Simulation summary

splitting of the silicon model compound SiF3-SiH2F at the Si-Si bond by the HF2⁻ anion in water, extra explicit waters: 3, etchant: 1 M, mechanism: associative, path: alternative to the lowest found by ωB97M-V/SMD//B3LYP-D4 (remark: this method missed its lab check) → largest free energy barrier at 25 °C measured from the reactants or any preceding minimum 61.8 kJ/mol
the aqueous cleavage of the Si-N bond of Si(NH2)2(OH)-NH2 (a cluster model of silicon nitride) by H2PO4⁻, 3 further explicit waters, etchant at 1 mol/L, associative path by LC-ωPBE-D3(BJ)/SMD//B3LYP-D4 (remark: this method missed its lab check; ωB97M-V's Si-N barriers are far below those from measured etch rates) → largest free energy barrier at 25 °C measured from the reactants or any preceding minimum 22.1 kJ/mol, base-10 logarithm of the per-bond Eyring rate in s⁻¹ at 25 °C and an etchant concentration of 1 mol L⁻¹ 8.9
the aqueous cleavage of the Si-N bond of SiF3-NHSi(NH2)3 (a cluster model of silicon nitride) by HF2⁻, 3 further explicit waters, etchant at 1 mol/L, associative path by PBE0-D3(BJ)/SMD//B3LYP-D4 (remark: this method missed its lab check; another path, with a much lower barrier, may be taken instead; ωB97M-V's Si-N barriers are far below those from measured etch rates) → largest free energy barrier at 25 °C measured from the reactants or any preceding minimum 38.2 kJ/mol, base-10 logarithm of the per-bond Eyring rate in s⁻¹ at 25 °C and an etchant concentration of 1 mol L⁻¹ 6.1
F⁻-induced Si–N bond scission in Si(OH)3-NH2 (a cluster representing silicon nitride) in water, 6 additional explicit H₂O, etchant at 1 mol L⁻¹, associative reaction path by r2SCAN-D4/SMD//B3LYP-D4 (remark: this method missed its lab check; ωB97M-V's Si-N barriers are far below those from measured etch rates) → largest free energy barrier at 25 °C measured from the reactants or any preceding minimum 28.7 kJ/mol, base-10 logarithm of the per-bond Eyring rate in s⁻¹ at 25 °C and an etchant concentration of 1 mol L⁻¹ 7.8
the aqueous oxidation of the Si-Si bond of Si(OH)3-Si(GeH3)3 (a cluster model of SiGe) by HO2⁻, 3 further explicit waters, etchant at 1 mol/L, multistep oxidation by ωB97M-V/C-PCM//B3LYP-D4 (remark: this method missed its lab check) → largest free energy barrier at 25 °C measured from the reactants or any preceding minimum 33.6 kJ/mol, base-10 logarithm of the per-bond Eyring rate in s⁻¹ at 25 °C and an etchant concentration of 1 mol L⁻¹ 6.9
aqueous cleavage of the Si-C bond of Si(OH)2-CH2 in the ring Si(OH)2CH2(SiH2CH2) (a cluster model of SiC or SiCO) by F⁻, 3 additional explicit H₂O, etchant at 1 mol L⁻¹, associative reaction path by PBE0-D3(BJ)/SMD//B3LYP-D4 (remark: this method missed its lab check) → largest free energy barrier at 25 °C measured from the reactants or any preceding minimum 73.6 kJ/mol, base-10 logarithm of the per-bond Eyring rate in s⁻¹ at 25 °C and an etchant concentration of 1 mol L⁻¹ -0.1
Si–N bond rupture upon HF attack on the silicon nitride model compound Si(NHSiH3)(OH)2-NHSiH3 in aqueous media, extra explicit waters: 3, etchant: 1 M, mechanism: associative, path: alternative to the lowest found by ωB97M-V/SMD//B3LYP-D4 (remark: this method missed its lab check; rough, as a constrained structure stands in for a saddle; ωB97M-V's Si-N barriers are far below those from measured etch rates) → largest free energy barrier at 25 °C measured from the reactants or any preceding minimum 52.9 kJ/mol
aqueous Si(OH)3-N(CH3)SiH3 + H3PO4 reaction (Si–N cleavage, SiCN cluster model), 3 additional explicit H₂O, etchant at 1 mol L⁻¹, associative reaction path by ωB97M-V/C-PCM//B3LYP-D4 (remark: this method missed its lab check; ωB97M-V's Si-N barriers are far below those from measured etch rates) → largest free energy barrier at 25 °C measured from the reactants or any preceding minimum 28.8 kJ/mol, base-10 logarithm of the per-bond Eyring rate in s⁻¹ at 25 °C and an etchant concentration of 1 mol L⁻¹ 7.7
the aqueous cleavage of the Si-O bond of Si(OH)3-OSi(NH2)3 (a cluster model of silicon oxynitride) by water (helped by H3PO4), 3 further explicit waters, etchant at 1 mol/L, associative path by PBE0-D3(BJ)/SMD//B3LYP-D4 (remark: this method missed its lab check) → largest free energy barrier at 25 °C measured from the reactants or any preceding minimum 91.3 kJ/mol, base-10 logarithm of the per-bond Eyring rate in s⁻¹ at 25 °C and an etchant concentration of 1 mol L⁻¹ -3.2
the aqueous cleavage of the Ti-O bond of Ti(OH)2F-OTi(OH)3 (a cluster model of TiO2) by water, 3 further explicit waters, in pure water, hydrolysis by ωB97M-V/C-PCM//B3LYP-D4 (remark: this method missed its lab check; the metal has fewer neighbors than in many solids, so may react far more easily than its film; the metal may hold too few waters; ωB97M-V's barriers on metals are below measured ones; forms with a further bridge, which can be much lower, were left out) → largest free energy barrier at 25 °C measured from the reactants or any preceding minimum 59.9 kJ/mol, log10 of the reaction rate per bond in 1/s from the Eyring equation for pure water at 25 °C 2.3
the aqueous cleavage of the Si-O bond of Si(OH)2F-OSi(OH)3 (a cluster model of SiO2) by acid hydrolysis with H3O⁺, 1 further explicit water, etchant at 1 mol/L, associative path by DLPNO-CCSD(T)/CBS//B3LYP-D4 plus ωB97M-V/SMD solvation (remark: this method missed its lab check; with so few waters the barrier may be far off) → largest free energy barrier at 25 °C measured from the reactants or any preceding minimum 95.2 kJ/mol, base-10 logarithm of the per-bond Eyring rate in s⁻¹ at 25 °C and an etchant concentration of 1 mol L⁻¹ -3.9
combined attack of HF and H3O⁺ on a Si(OH)3-OSi(OH)2F cluster representing SiO2 with Si–O bond rupture in aqueous medium, 3 additional explicit water molecules, 1 M preassociated etchant, associative pathway by ωB97M-V/C-PCM//B3LYP-D4 (remark: this method missed its lab check; a lower path may exist) → largest free energy barrier at 25 °C measured from the reactants or any preceding minimum 65.0 kJ/mol, base-10 logarithm of the per-bond Eyring rate in s⁻¹ at 25 °C and a pre-associated etchant concentration of 1 mol L⁻¹ 1.4
the aqueous cleavage of the Ti-O bond of Ti(OSiH3)2(OH)-OSiH3 (a cluster model of a silicate of Ti) by HF, 3 further explicit waters, etchant at 1 mol/L, a path on which the metal first binds the new group by PBE0-D3(BJ)/SMD//B3LYP-D4 (remark: this method missed its lab check; the metal has fewer neighbors than in many solids, so may react far more easily than its film; the metal may hold too few waters; ωB97M-V's barriers on metals are below measured ones; forms with a further bridge, which can be much lower, were left out) → largest free energy barrier at 25 °C measured from the reactants or any preceding minimum 46.7 kJ/mol, base-10 logarithm of the per-bond Eyring rate in s⁻¹ at 25 °C and an etchant concentration of 1 mol L⁻¹ 4.6
the aqueous oxidation of the Si-Sn bond of SiH3-SnH3 (a cluster model of SiGeSn) by peracetic acid, 3 further explicit waters, etchant at 1 mol/L, a second alternative to the lowest path found, multistep oxidation by r2SCAN-D4/SMD//B3LYP-D4 (remark: this method missed its lab check; rough, as a constrained structure stands in for a saddle) → largest free energy barrier at 25 °C measured from the reactants or any preceding minimum 85.7 kJ/mol
the aqueous cleavage of the Si-O bond of Si(OH)3-OH by water (helped by acetic acid), 3 further explicit waters, etchant at 1 mol/L, associative path by PBE0-D3(BJ)/SMD//B3LYP-D4 (remark: this method missed its lab check) → largest free energy barrier at 25 °C measured from the reactants or any preceding minimum 64.8 kJ/mol, base-10 logarithm of the per-bond Eyring rate in s⁻¹ at 25 °C and an etchant concentration of 1 mol L⁻¹ 1.4
the aqueous cleavage of the Si-N bond of Si(OH)3-NHSiH3 (a cluster model of silicon nitride) by acid hydrolysis with H3O⁺, 2 further explicit waters, etchant at 1 mol/L, associative path by ωB97M-V/SMD//B3LYP-D4 (remark: this method missed its lab check; ωB97M-V's Si-N barriers are far below those from measured etch rates) → largest free energy barrier at 25 °C measured from the reactants or any preceding minimum 34.3 kJ/mol, base-10 logarithm of the per-bond Eyring rate in s⁻¹ at 25 °C and an etchant concentration of 1 mol L⁻¹ 6.8, log_10 of the per-bond second-order Eyring rate constant (M⁻¹ s⁻¹) at 25 °C in the dilute limit 6.8
Si-H bond cleavage in SiH(SiH3)2-H (Si cluster model) by aqueous HF, 2 additional explicit H₂O, etchant at 1 mol L⁻¹, associative reaction path by LC-ωPBE-D3(BJ)/SMD//B3LYP-D4 (remark: this method missed its lab check) → largest free energy barrier at 25 °C measured from the reactants or any preceding minimum 123.2 kJ/mol, base-10 logarithm of the per-bond Eyring rate in s⁻¹ at 25 °C and an etchant concentration of 1 mol L⁻¹ -8.8
aqueous-phase Sn–O bond breaking by the OH⁻ anion in tin silicate modeled by the SnF3-OSi(OH)3 cluster, 1 M etchant, +3 explicit H2O, hydrolytic cleavage by ωB97M-V/SMD//B3LYP-D4 (remark: this method missed its lab check; the metal has fewer neighbors than in many solids, so may react far more easily than its film; the metal may hold too few waters; ωB97M-V's barriers on metals are below measured ones; forms with a further bridge, which can be much lower, were left out) → largest free energy barrier at 25 °C measured from the reactants or any preceding minimum 53.1 kJ/mol, base-10 logarithm of the per-bond Eyring rate in s⁻¹ at 25 °C and an etchant concentration of 1 mol L⁻¹ 3.5
SiH3-GeH3 + ClO⁻ reaction in aqueous solution (Si–Ge bond oxidation, SiGe cluster model), oxidation in a single elementary step, 1 molar etchant, 3 more waters included explicitly by ωB97M-V/C-PCM//B3LYP-D4 (remark: this method missed its lab check; only the oxidant's O transfer was searched, and its Cl transfer may be much faster; ωB97M-V's barriers for Ge and SiGe are far above those from measured etch rates) → largest free energy barrier at 25 °C measured from the reactants or any preceding minimum 58.8 kJ/mol, base-10 logarithm of the per-bond Eyring rate in s⁻¹ at 25 °C and an etchant concentration of 1 mol L⁻¹ 2.5
aqueous Ti(OH)F2-OTi(OH)3 + H3PO4 reaction (Ti–O cleavage, TiO2 cluster model), 3 additional explicit H₂O, etchant at 1 mol L⁻¹, path starting with binding of the new group at the metal center by PBE0-D3(BJ)/SMD//B3LYP-D4 (remark: this method missed its lab check; the metal has fewer neighbors than in many solids, so may react far more easily than its film; the metal may hold too few waters; ωB97M-V's barriers on metals are below measured ones; forms with a further bridge, which can be much lower, were left out) → largest free energy barrier at 25 °C measured from the reactants or any preceding minimum 52.2 kJ/mol, base-10 logarithm of the per-bond Eyring rate in s⁻¹ at 25 °C and an etchant concentration of 1 mol L⁻¹ 3.7
F⁻ attack on an In(OH)2(H2O)-OIn(OH)2(H2O) cluster representing In2O3 with In–O bond rupture in aqueous medium, 3 additional explicit H₂O, etchant at 1 mol L⁻¹, path starting with binding of the new group at the metal center by r2SCAN-D4/SMD//B3LYP-D4 (remark: this method missed its lab check; the metal has fewer neighbors than in many solids, so may react far more easily than its film; the metal may hold too few waters; ωB97M-V's barriers on metals are below measured ones; forms with a further bridge, which can be much lower, were left out) → largest free energy barrier at 25 °C measured from the reactants or any preceding minimum 35.1 kJ/mol, base-10 logarithm of the per-bond Eyring rate in s⁻¹ at 25 °C and an etchant concentration of 1 mol L⁻¹ 6.6
the aqueous cleavage of the Ge-O bond of Ge(OH)3-OGe(OH)3 (a cluster model of GeO2) by H3PO4, 6 further explicit waters, etchant at 1 mol/L, associative path by PBE0-D3(BJ)/SMD//B3LYP-D4 (remark: this method missed its lab check; B3LYP-D4 and ωB97M-V disagree, so the saddle may be misplaced) → largest free energy barrier at 25 °C measured from the reactants or any preceding minimum 37.3 kJ/mol, base-10 logarithm of the per-bond Eyring rate in s⁻¹ at 25 °C and an etchant concentration of 1 mol L⁻¹ 6.3
the aqueous oxidation of the Si-Si bond of SiH3-SiH3 (a cluster model of silicon) by H2O2, 6 further explicit waters, etchant at 1 mol/L, an alternative to the lowest path found, one-step oxidation by PBE0-D3(BJ)/SMD//B3LYP-D4 (remark: this method missed its lab check) → largest free energy barrier at 25 °C measured from the reactants or any preceding minimum 112.9 kJ/mol
aqueous Si(OH)3-OSi(OH)2F + H3PO4 reaction (Si–O cleavage, SiO2 cluster model), extra explicit waters: 3, etchant: 1 M, mechanism: associative, path: alternative to the lowest found by LC-ωPBE-D3(BJ)/SMD//B3LYP-D4 (remark: this method missed its lab check) → largest free energy barrier at 25 °C measured from the reactants or any preceding minimum 74.7 kJ/mol
the aqueous cleavage of the Si-O bond of Si(OH)2F-OSiH3 (a cluster model of SiO2) by HF, 2 further explicit waters, etchant at 1 mol/L, associative path by r2SCAN-D4/SMD//B3LYP-D4 (remark: this method missed its lab check) → largest free energy barrier at 25 °C measured from the reactants or any preceding minimum 36.8 kJ/mol, base-10 logarithm of the per-bond Eyring rate in s⁻¹ at 25 °C and an etchant concentration of 1 mol L⁻¹ 6.3
wet-chemical oxidation of the Si-H bond of edge SiH-H on an H-capped Si₁₀ cluster approximating a Si(100) surface, by H2O2 with added NH3, in water, 3 additional explicit water molecules, 1 M preassociated etchant, stepwise oxidation by r2SCAN-D4/SMD//B3LYP-D4 (remark: this method missed its lab check) → largest free energy barrier at 25 °C measured from the reactants or any preceding minimum 60.5 kJ/mol, base-10 logarithm of the per-bond Eyring rate in s⁻¹ at 25 °C and a pre-associated etchant concentration of 1 mol L⁻¹ 2.2
the aqueous oxidation of the Si-Ge bond of SiH(OH)2-GeH3 (a cluster model of SiGe) by H2O2 with HCl, 3 further explicit waters, etchant at 1 mol/L, its parts already together, multistep oxidation by LC-ωPBE-D3(BJ)/SMD//B3LYP-D4 (remark: this method missed its lab check; ωB97M-V's barriers for Ge and SiGe are far above those from measured etch rates) → largest free energy barrier at 25 °C measured from the reactants or any preceding minimum 102.7 kJ/mol, base-10 logarithm of the per-bond Eyring rate in s⁻¹ at 25 °C and a pre-associated etchant concentration of 1 mol L⁻¹ -5.2
aqueous HF/HCl etching of the B–O bond of B(OH)F-OSi(OH)3 (borosilicate glass cluster model), 3 additional explicit water molecules, 1 M preassociated etchant, associative pathway by LC-ωPBE-D3(BJ)/SMD//B3LYP-D4 (remark: this method missed its lab check; rough, as its top isn't a saddle) → overall free-energy barrier ΔG‡ (25 °C, largest climb from the reactants or any earlier minimum, even an off-pathway one) 40.3 kJ/mol, base-10 logarithm of the per-bond Eyring rate in s⁻¹ at 25 °C and a pre-associated etchant concentration of 1 mol L⁻¹ 5.7
Ge–Ge bond oxidation in GeH2(GeH3)-GeH3 (a germanium cluster model) by H2O2 in aqueous solution, cluster-continuum, 1 added explicit waters, etchant at 1 M, single-step oxidative path by PBE0-D3(BJ)/SMD//B3LYP-D4 (remark: this method missed its lab check; another saddle is lower in this method; ωB97M-V's barriers for Ge and SiGe are far above those from measured etch rates) → largest free energy barrier at 25 °C measured from the reactants or any preceding minimum 176.0 kJ/mol, base-10 logarithm of the per-bond Eyring rate in s⁻¹ at 25 °C and an etchant concentration of 1 mol L⁻¹ -18.0
Zr silicate Zr-O scission by H2O2(aq) (cluster model Zr(OH)3-OSi(OH)3, no O-O scission), 3 additional explicit H₂O, etchant at 1 mol L⁻¹, path starting with binding of the new group at the metal center by r2SCAN-D4/SMD//B3LYP-D4 (remark: this method missed its lab check; the metal has fewer neighbors than in many solids, so may react far more easily than its film; the metal may hold too few waters; ωB97M-V's barriers on metals are below measured ones; forms with a further bridge, which can be much lower, were left out) → largest free energy barrier at 25 °C measured from the reactants or any preceding minimum 48.1 kJ/mol, base-10 logarithm of the per-bond Eyring rate in s⁻¹ at 25 °C and an etchant concentration of 1 mol L⁻¹ 4.4
GeH2(GeH3)-GeH3 + F⁻ reaction in water (Ge-Ge cleavage, Ge cluster model), 6 additional explicit waters, etchant concentration 1 mol/L, direct mechanism with no adduct formation, alternative to the lowest-energy path located by LC-ωPBE-D3(BJ)/SMD//B3LYP-D4 (remark: this method missed its lab check; rough, as a constrained structure stands in for a saddle; ωB97M-V's barriers for Ge and SiGe are far above those from measured etch rates) → largest free energy barrier at 25 °C measured from the reactants or any preceding minimum 160.6 kJ/mol
aqueous cleavage of the Si-Si bond of SiH(OH)-SiH2 in the ring SiH(OH)(SiH2)5 (a cluster model of amorphous silicon) by F⁻, 3 additional explicit H₂O, etchant at 1 mol L⁻¹, associative reaction path by r2SCAN-D4/SMD//B3LYP-D4 (remark: this method missed its lab check; rough, as its top isn't a saddle) → largest free energy barrier at 25 °C measured from the reactants or any preceding minimum 45.0 kJ/mol, base-10 logarithm of the per-bond Eyring rate in s⁻¹ at 25 °C and an etchant concentration of 1 mol L⁻¹ 4.9